Simulation summary

Compound  Space group  Functional  Result
CaCuScTe3  #11  DFT (PBEsol)  formation energy -1.08 eV/atom
AuIrSr4  #123  r2SCAN meta-GGA  volume 33.9 Å³/atom